## monoclinic YCu$_{11}$Al [C2/m]
r²SCAN results
net magnetic moment μ: 0.0 μ_B/atom